formula	symmetry	theory	result
Ag2BaSiTe3S	Cm, #8	r2SCAN + spin-orbit coupling	spin-orbit-induced spin splitting in the valence band 8 meV; spin-splitting coefficient αVB 0.23 eV Å; magnitude of the conduction-band spin splitting 0.00 meV; linear spin-splitting coefficient of the conduction band 0.13 eV Å
MgRhF6	P312	HSE06	calculated Eg (direct) 2.29 eV
Pd7YGe2	I4/mmm, #139	r2SCAN	Ge 4p PDOS per atom integrated over occupied states 2.7; EF-referenced center of mass of the occupied Ge 4p partial DOS -4.24 eV
Ta14WRu	Cmmm	r2SCAN	Ta 5d PDOS per atom integrated over occupied states 4.0; EF-referenced center of mass of the occupied Ta 5d partial DOS -1.87 eV; W 5d PDOS per atom integrated over occupied states 5.1; EF-referenced center of mass of the occupied W 5d partial DOS -2.02 eV; Ru 4d PDOS per atom integrated over occupied states 7.2; EF-referenced center of mass of the occupied Ru 4d partial DOS -2.83 eV
MnMgY2O6	P2_1/c, #14	r2SCAN+U shifted to the HSE06 gap	threshold energy for direct absorption of 1 per micrometer 4.31 eV; calculated absorption onset energy minus bandgap 0.25 eV; threshold energy for direct absorption of 10 per micrometer 4.55 eV; α_direct at λ = 589 nm 0.00 per μm; maximum theoretical PV efficiency for a 0.5-micrometer-thick absorber (direct absorption only) 0.0 %
ordered Hf0.5Zr0.5Bi2	I422, #97	r2SCAN+rVV10	CIELAB lightness L* 80; CIELAB a* 0.00; b* (CIELAB color) 2; colour coordinate C* (CIELAB) 2
Li4Co3FeP4O16	Pm, #6	r2SCAN+U	EFG Vzz (Fe) 17.1 ×10²¹ V/m²; η of the EFG at Fe 0.38
PtMg2Ca	Pnma, #62	r2SCAN	C11 97.5 GPa; C12 51.6 GPa; C13 40.3 GPa; C22 88.4 GPa; C23 45.3 GPa; C33 86.2 GPa
HfZn6Ba6S14	I4/mcm, #140	r2SCAN	VB1–VB2 splitting 0.00 eV
Al12Zn3Ge	P4/mmm, #123	r2SCAN	heat of formation 0.07 eV/atom
CuUSb2	P2_1/m, #11	r2SCAN	absolute local spin moment on U including SOC 2.40 Bohr magnetons; total spin magnetic moment with spin-orbit coupling 2.52 μB per formula unit
Mg2TlKF6	P4/mmm, #123	r2SCAN	ab-plane hole mass 1.0 m_e